First-principles data

1. Y8BiSc7O24 (No. 2): r2SCAN0 formation energy -3.71 eV per atom
2. LuTa3O9 (P21/m), interstitial O: the study of a defect (r2SCAN, against HSE06's band edges) defect formation energy at mid-gap under the most favorable growth conditions 2.40 eV, midgap interstitial formation energy E_form relative to the elemental phase 1.30 eV
3. Rh10GeAs4(11-20) slab (No. 166): r2SCAN work function 4.76 eV
4. FeCo2(110) slab (No. 123): r2SCAN work function 4.87 eV